{"compound": "beta-molybdenum diboride", "method": "r2SCAN", "enthalpy of formation [eV/atom]": -0.44, "measured": "MoB2 (phase not stated): formation enthalpy = -23 kcal/mol (298 K)"}
{"compound": "ordered Ba0.5Sr0.5MgO4", "space_group": "C2", "system": "2 + 2 superlattice", "method": "PBEsol", "enthalpy of formation [eV/atom]": -1.74}
{"compound": "YInCO", "space_group": "P63mc", "method": "RPA@r2SCAN", "enthalpy of formation [eV/atom]": -1.36}
{"compound": "intermetallic Zr4RuRh3", "space_group": "Amm2", "method": "r2SCAN+D3(BJ)", "enthalpy of formation [eV/atom]": -0.83}
{"compound": "intermetallic Ti2Mn", "space_group": "I4/mmm", "method": "PET-OMat-S (machine-learned potential)", "enthalpy of formation [eV/atom]": -0.20}
{"compound": "platinum boride Pt2B", "space_group": "P63/mmc", "method": "PBEsol", "enthalpy of formation [eV/atom]": -0.20}
{"compound": "yttrium ruthenium zinc carbide Y2RuZnC", "space_group": "P4/mmm", "method": "r2SCAN+SOC", "remark": "doubtful: it includes the strain energy of another functional's geometry", "enthalpy of formation [eV/atom]": -0.51}
{"compound": "Mn3Fe3Ge2", "space_group": "Pmmm", "system": "1 + 1 superlattice", "method": "r2SCAN", "remark": "doubtful: it includes the strain energy of another functional's geometry", "enthalpy of formation [eV/atom]": 0.09}
{"compound": "Sc4SbAsS2", "space_group": "R-3m", "system": "1 + 1 superlattice", "method": "vdW-DF2", "remark": "doubtful: it includes the strain energy of another functional's geometry", "enthalpy of formation [eV/atom]": -1.53}
{"compound": "CsGeClBr2", "space_group": "P4mm", "method": "PBEsol", "enthalpy of formation [eV/atom]": -1.31}
{"compound": "scandium indium selenide Sc3InSe6", "space_group": "R3", "method": "r2SCAN", "enthalpy of formation [eV/atom]": -1.60}
{"compound": "ordered Li2Si0.5Ge0.5Te3", "space_group": "Pmm2", "system": "2 + 2 superlattice", "method": "r2SCAN", "enthalpy of formation [eV/atom]": -0.61}
{"compound": "magnesium manganese selenide MgMnSe2", "space_group": "P4/mmm", "system": "1 + 1 superlattice", "method": "r2SCAN", "remark": "not the ground state", "enthalpy of formation [eV/atom]": -1.17}
{"compound": "AlGa2BP3Sb", "space_group": "P3m1", "system": "2 + 2 superlattice", "method": "MACE-MPA-0 (machine-learned potential)", "enthalpy of formation [eV/atom]": -0.10}
{"compound": "InCuSeS", "space_group": "Pmm2", "system": "3 + 3 superlattice", "method": "r2SCAN", "enthalpy of formation [eV/atom]": -0.60}
{"compound": "Cs3RbSn4Sb4", "space_group": "Cm", "method": "r2SCAN-L", "remark": "doubtful: it includes the strain energy of another functional's geometry", "enthalpy of formation [eV/atom]": -0.43}
{"compound": "Hf2Au2InGa", "space_group": "R3m", "system": "2 + 2 superlattice", "method": "PBEsol", "enthalpy of formation [eV/atom]": -0.48}
{"compound": "Ni3Pd3Sn2", "space_group": "Pmm2", "system": "1 + 1 superlattice", "method": "PBEsol", "enthalpy of formation [eV/atom]": -0.32}
{"compound": "ordered In0.5Ga0.25Al0.25Sb0.5As0.5", "space_group": "Cm", "system": "2 + 2 superlattice", "method": "LDA", "enthalpy of formation [eV/atom]": -0.19}
{"compound": "intermetallic Sc3Ru2Fe", "space_group": "P4/mmm", "method": "HSE06", "remark": "doubtful: it includes the strain energy of another functional's geometry", "enthalpy of formation [eV/atom]": -0.49}
{"compound": "ordered ZrTaPt2Si0.5Ge1.5", "space_group": "P1", "system": "2 + 2 superlattice", "method": "PBEsol", "enthalpy of formation [eV/atom]": -0.82}
{"compound": "intermetallic LiPdAu", "space_group": "P-4m2", "system": "2 + 2 superlattice", "method": "LDA", "remark": "doubtful: it includes the strain energy of another functional's geometry", "enthalpy of formation [eV/atom]": -0.25}
{"compound": "niobium molybdenum carbide Nb2Mo2C3", "space_group": "R3m", "system": "4 + 4 superlattice", "method": "r2SCAN+SOC", "remark": "doubtful: it includes the strain energy of another functional's geometry", "enthalpy of formation [eV/atom]": -0.36}
{"compound": "scandium monotelluride", "space_group": "P63/mmc", "method": "r2SCAN", "enthalpy of formation [eV/atom]": -1.34}